Simulation summary

Calculations on a Si dangling bond backed by C_2O in the interface region of SiO2 on the 3C-SiC(001) substrate (0.8 Å into the 3C-SiC from interface 1, total charge 0, reaction: Si• + H2O → Si-OH + H) with LC-ωPBE (remark: one path at one site in one model; the bonds that change differ from those named; the products have a lower arrangement; not checked against measurements) yield an E_FS − E(DB⁰) − E(H2O, gas) of 1.48 eV.